First-principles data

formula, space group, functional, result
Cs₄CuP₂, "R3̄m, rhombohedral", DFT-HSE06, calculated band gap 0.00 eV
Br₄CaYb, "Cmmm, orthorhombic", r2SCAN+rVV10, nearest neighbours (Yb–Br) 2.87 Å; nearest neighbours (Ca–Br) 2.88 Å
O₂ScTeY, "P2₁/m, monoclinic", DFT-r2SCAN, bulk modulus 91 GPa
As₄HfScY₂, "P2/m, monoclinic", DFT-r2SCAN, shear modulus 65.9 GPa; Young's modulus 161 GPa; Poisson ratio 0.22; density 6.57 g/cm³; hydrostatic bulk modulus 96.7 GPa; universal anisotropy index 0.54